Calculations on In2SSe2 (Cm) with r2SCAN yield a r2SCAN electronic dielectric constant of 7.67.

Calculations on Cl25K4La7 (Pm) with HSEsol yield a calculated electronic band gap of 5.40 eV.

With r2SCAN, we obtain for antiperovskite CGaNi3 an occupied Ni d-band center of -2.41 eV.

With r2SCAN, we obtain for Cl2S5V6 (Cm) a calculated electronic band gap of 1.35 eV.

Calculations on LiVO3 (Ama2) with r²SCAN+rVV10 yield a net magnetization of 0.00 μB/atom.

With r²SCAN+U+rVV10, we obtain for CoFLi2O4P (Pnma) a D_calc of 3.48 g cm⁻³ and an energy relative to competing phases of 2 meV/atom.

Calculations on RbCo2Ni2As2 (R-3m) with r2SCAN yield a modulus of rigidity of 27 GPa and a Young's modulus E of 72 GPa.

Calculations on Mn2NRbTe (I4mm) with r2SCAN yield a maximum on-site magnetic moment of 3.54 Bohr magnetons, a magnetization of 0.00 T and an energetic preference for ferromagnetism over the lowest-lying alternative ordering of -448 meV per magnetic atom.

Calculations on okayamalite (B2Ca2O7Si) with evGW0 yield a calculated electronic band gap of 9.44 eV.

Calculations on ReMnSi (P-62m) with r²SCAN with spin-orbit coupling, self-consistent yield a self-consistent r2SCAN magnetocrystalline anisotropy constant K of 8.44 MJ/m³ and a MAE per magnetic atom (r2SCAN, self-consistent) of 2.150 meV.

Calculations on AsIr3S4 (Cc) with r2SCAN yield a net magnetization of 0.00 μB/atom.

With r²SCANh, we obtain for CuOSeY (P4/nmm) a net magnetization of 0.00 μB/atom.